Crystal; System; Functional; Remark; Result
(101) surface of α-cristobalite SiO2 with a single-silanol density of 4.9 nm⁻²; "Si atom (in C4H11OSi; bonded to O and 2 C, and to O of the surface) of the adsorbed product of the step O-H* + SiMe3(OEt) → O-SiMe2(OEt)* + CH4, surface coverage 0.61 nm⁻²"; PBEsol ΔSCF on r²SCAN+rVV10 geometries; "not checked against measurements; the product may have lower forms"; core-level Si 2p3/2 binding-energy shift (relative to Si bonded to O and 3 C in gaseous SiMe3(OEt)) 1.27 eV
Ru(0001)-(2×2) with 0.25 ML of O in hcp sites; Si atom (bonded to 2 C and 2 Cl) of intact adsorbed SiMe2Cl2, surface coverage 0.99 nm⁻²; PBEsol ΔSCF on r²SCAN+rVV10 geometries; "not checked against measurements; at best metastable, as a reacted form is lower"; core-level Si 2p3/2 binding-energy shift (relative to Si bonded to 2 C and 2 Cl in gaseous SiMe2Cl2, after adding the adsorbate-free surface's work function) -0.90 eV
clean α-Al2O3(0001) slab; "Si atom (in H8NSi3; bonded to 2 H and N, and to 3 O of the surface) of reacted trisilylamine (split into H8NSi3 (on Al and O) and H (on Al)), surface coverage 0.73 nm⁻²"; r²SCAN ΔSCF on r²SCAN+rVV10 geometries; "not checked against measurements; other products may be lower"; "core-level Si 2p3/2 binding-energy shift (relative to Si bonded to 3 H and N in gaseous SiH3(NSi2H6)) -0.91 eV; initial-state part of the Si 2p3/2 shift (relative to Si bonded to 3 H and N in gaseous SiH3(NSi2H6)) 0.44 eV; final-state (screening) part of the Si 2p3/2 shift (relative to Si bonded to 3 H and N in gaseous SiH3(NSi2H6)) -1.35 eV"
beta-Si3N4 (0001) (clean surface); "Si atom (in SiH3; bonded to 3 H, and to N of the surface) of reacted SiH4 (split into SiH3 (on N and Si) and H (on Si)), surface coverage 0.67 nm⁻²"; r²SCAN ΔSCF on r²SCAN+rVV10 geometries; "not checked against measurements; the surface is metastable, as it has a lower form; other products may be lower"; "core-level Si 2p3/2 binding-energy shift (relative to Si bonded to 4 H in gaseous SiH4) 0.39 eV; initial-state part of the Si 2p3/2 shift (relative to Si bonded to 4 H in gaseous SiH4) 2.36 eV; final-state (screening) part of the Si 2p3/2 shift (relative to Si bonded to 4 H in gaseous SiH4) -1.97 eV"
clean RuAl(110); Si atom (bonded to H and 3 N) of intact adsorbed SiH(NMe2)3, surface coverage 1.00 nm⁻²; RPBE ΔSCF on r²SCAN+rVV10 geometries; "not checked against measurements; at best metastable, as a reacted form is lower; the hole is probably overscreened in this small cell"; core-level Si 2p3/2 binding-energy shift (relative to Si bonded to H and 3 N in gaseous SiH(NMe2)3, after adding the adsorbate-free surface's work function) 0.40 eV
aminated m-HfO2(001) (3.8 μ-NH2 nm⁻², 3.8 μ-OH nm⁻²); "Si atom (in C3H9Si; bonded to 3 C, and to N of the surface) of the adsorbed product of the step N-H* + SiMe3(NMe2) → N-SiMe3* + HNMe2, surface coverage 0.95 nm⁻²"; r²SCAN ΔSCF on r²SCAN+rVV10 geometries; "not checked against measurements; the surface is metastable, as it has a lower form; the product may have lower forms"; "core-level Si 2p3/2 binding-energy shift (relative to Si bonded to N and 3 C in gaseous SiMe3(NMe2)) -1.14 eV; initial-state part of the Si 2p3/2 shift (relative to Si bonded to N and 3 C in gaseous SiMe3(NMe2)) -0.10 eV; final-state (screening) part of the Si 2p3/2 shift (relative to Si bonded to N and 3 C in gaseous SiMe3(NMe2)) -1.04 eV"
amorphous InGaZnO4 with 6.9 OH per nm²; Si atom (bonded to 4 O, and to O of the surface) of intact adsorbed Si(OEt)4, coverage 0.86 per nm²; PBEsol ΔSCF on r²SCAN+rVV10 geometries; "not checked against measurements; one small patch, and a learned potential made the glass; the surface is metastable, as it has a lower form; partly dissociated, with a bond stretched by over 18%; a bond of the surface opens"; core-level Si 2p3/2 binding-energy shift (relative to Si bonded to 4 O in gaseous Si(OEt)4) -0.73 eV
bare (100)-oriented silicon surface with asymmetric dimers in a primitive (2×2) pattern; "Si atom (in Cl5Si2; bonded to 2 Cl and Si, and to Si of the surface) of reacted Si2Cl6 (split into Cl5Si2 (on Si) and Cl (on Si)), surface coverage 0.85 nm⁻²"; HSE06 ΔSCF on r²SCAN+rVV10 geometries; "not checked against measurements; other products may be lower"; core-level Si 2p3/2 binding-energy shift (relative to Si bonded to 3 Cl and Si in gaseous Si2Cl6) -2.47 eV
pristine Mo(110); Si atom (bonded to 3 H and N, and to 3 Mo of the surface) of intact adsorbed SiH3(NiPr2), surface coverage 0.89 nm⁻²; RPBE ΔSCF on r²SCAN+rVV10 geometries; "not checked against measurements; at best metastable, as a reacted form is lower"; core-level Si 2p3/2 binding-energy shift (relative to Si bonded to 3 H and N in gaseous SiH3(NiPr2), after adding the adsorbate-free surface's work function) -1.51 eV
bare, unpassivated (-111) surface of the monoclinic polymorph of ZrO2; "Si atom (in SiH3; bonded to 3 H, and to O of the surface) of reacted trisilylamine (split into SiH3 (on O) and H6NSi2 (on Zr)), surface coverage 0.75 nm⁻²"; r²SCAN ΔSCF on r²SCAN+rVV10 geometries; "not checked against measurements; other products may be lower"; "core-level Si 2p3/2 binding-energy shift (relative to Si bonded to 3 H and N in gaseous SiH3(NSi2H6)) -0.72 eV; initial-state part of the Si 2p3/2 shift (relative to Si bonded to 3 H and N in gaseous SiH3(NSi2H6)) 0.39 eV; final-state (screening) part of the Si 2p3/2 shift (relative to Si bonded to 3 H and N in gaseous SiH3(NSi2H6)) -1.11 eV"
pristine Rh(111); Si atom (bonded to 4 O) of intact adsorbed Si(OEt)4, surface coverage 1.01 nm⁻²; r²SCAN ΔSCF on r²SCAN+rVV10 geometries; "not checked against measurements; the hole is probably overscreened in this small cell"; "core-level Si 2p3/2 binding-energy shift (relative to Si bonded to 4 O in gaseous Si(OEt)4, after adding the adsorbate-free surface's work function) 0.89 eV; final-state (screening) part of the Si 2p3/2 shift (relative to Si bonded to 4 O in gaseous Si(OEt)4, after adding the adsorbate-free surface's work function) -1.83 eV"
clean NiAl(110); Si atom (bonded to 4 F, and to Ni of the surface) of intact adsorbed SiF4, surface coverage 1.08 nm⁻²; PBEsol ΔSCF on r²SCAN+rVV10 geometries; "not checked against measurements; partly dissociated, with a bond stretched by over 18%"; core-level Si 2p3/2 binding-energy shift (relative to Si bonded to 4 F in gaseous SiF4, after adding the adsorbate-free surface's work function) -4.80 eV